When single Sr atom on unsupported 1H-phase MoSe2 monolayer with a pore left by removing one Mo and its full shell of six Se (where it lands, in a periodic sheet of 74 atoms) is calculated with r2SCAN+rVV10, the highest occupied eigenvalue aligned to the electrostatic vacuum potential on the atom's side is -5.10 eV and the LUMO energy relative to the vacuum level on the atom's side is -4.84 eV.